Calculated properties

* SiI2(201) [Pnma]: r2SCAN+rVV10 surface energy 0.13 J/m²